crystal	system	method	work function φ [eV]	measured
α-thallium metal	(11-20) surface, 8.6 Å thick film	GGA-PBE	3.51	Tl (P63/mmc): work function 3.68 eV (photoelectric)